Calculated properties

1. β-Si₃N₄ (P6₃/m), oxygen-oxygen pair (O_{N}–Oᵢ), lowest-energy structure taken separately for each charge: r²SCAN (remark: not checked against measurements) relaxation volume of the defect with charge 0 3.0 Å³
2. rutile GeO₂ (P4₂/mnm), germanium vacancy (V_{Ge}), charge 0, spin 1, about Cs symmetry, nucleus: Ge with 6 O at 1.73 to 2.17 Å, 2.96 Å from the atom with the most spin: PBEsol on HSE06 geometries (remark: a lower, rearranged state exists; the state is in doubt; the ground state is unsure; the isotropic part lacks core polarization) isotropic ⁷³Ge hyperfine constant 4.31 MHz, b(⁷³Ge) (hyperfine tensor with A∥ = a + 2b) -0.46 MHz
3. bare molybdenum(110), reaction TaCl5 → TaCl4* + Cl* at a full inhibitor layer of (dimethylamino)trimethylsilane (bound by SiMe3(NMe2) → SiC5H14N* + ½ H2; 2.0 per nm²), less one molecule per cell,, 1.54 nm² of surface per supercell: optB88-vdW//r2SCAN+rVV10 (remark: not checked against measurements) apparent activation energy relative to the separated reactants -4.45 eV, Ea from the adsorbed state 0.01 eV, energy change of reaction from isolated reactants to adsorbed products -4.49 eV
4. InGaZnO₄ in the amorphous phase, O atom (bonded to 3 Ga at 1.83 to 2.11 Å), no defects, quench #1: HSE06 on r2SCAN geometries (remark: such values missed their lab check; a learned potential made the glass) electric quadrupole coupling constant C_Q of the O-17 nucleus 6.21 MHz
5. 4H-SiC, carbon-carbon pair (Cᵢ–Cᵢ), 4H polytype, charge +2, Cs symmetry, atom: one of the defect's two C, with 2 C and 1 Si as neighbours: r²SCAN on-site IFC along the stiffest principal axis (rest of the lattice fixed) 100.8 eV/Å², middle eigenvalue of the on-site force-constant matrix with all other atoms held fixed 23.5 eV/Å², minimum principal value of the onsite force-constant tensor Φii (all other atoms clamped) 6.21 eV/Å²
6. amorphous SiO₂ with 4.1×10¹⁴ F atoms/cm², ligand transfer F* + AlCl(CH3)2 → Cl* + AlF(CH3)2, which hands Cl to a top Si atom (originally bonded to 3 O and 1 F), periodic surface cell, 1.45 nm² in area: ωB97M-V//r2SCAN+rVV10 with a CCSD(T) cluster correction (remark: r2SCAN+rVV10 missed its lab check on barriers; a higher saddle may lie on the way; one patch of a glass that a learned potential made) intrinsic activation energy (relative to the adsorbed reactant) 1.18 eV, ETS relative to the separated reactants 0.40 eV, overall barrier including desorption (largest rise from any state to a later one) 1.18 eV
7. the Al vacancy on Al/Zr-terminated L12 Al3Zr(100), ideal cut, lowest-energy termination: RPBE (remark: the same calculation in r2SCAN missed its lab check on pure metals' adatoms) hopping barrier 2.39 eV, total activation energy of diffusion (E_form + E_mig), stoichiometric crystal at 300 °C 3.89 eV
8. Si(100)-(2×1), with one F on each dimer atom, etch step (*Si)SiF3 + HCl(g) → *SiH + SiClF3(g) (HCl breaking the last Si-Si back bond; once the site has reacted with 2 F2), 1.18 nm² cell: HSE06-D3(BJ)//r2SCAN+rVV10 with a ωB97M-V cluster correction (remark: r2SCAN+rVV10 missed its lab check on barriers; may include the relief of strain in an etched pit) backward activation energy Ea,b (adsorbed products as reference) 3.31 eV